Simulation summary

LaGeSe3 in P21/c, (10-2) surface | r²SCAN | ionisation energy: 5.4 eV
Nb2SnO6 in No. 15 | HSE06 | calculated smallest direct gap: 2.78 eV | ρ: 5.69 g cm⁻³ | formation energy ΔEcp relative to the most competing phases: -7 meV/atom